[HSE] tetragonal SrTiO3 (I4/mcm), Ru on Ti's site, charge -1, spin 1/2, about C4h symmetry, nucleus: Ru with 6 O at 1.99 to 2.03 Å, part of the defect and with the most spin (remark: transition-metal guests' couplings missed their lab check; some of the distortion may be the host's own; the orbital term is left out, and may be large): principal ¹⁰¹Ru hyperfine coupling constant of smallest magnitude = 44.0 MHz, ¹⁰¹Ru A-tensor eigenvalue with the second-largest absolute value = 44.0 MHz, A(¹⁰¹Ru) principal component of largest magnitude = 152 MHz, core-polarisation contribution to the isotropic ¹⁰¹Ru hyperfine constant = 21.4 MHz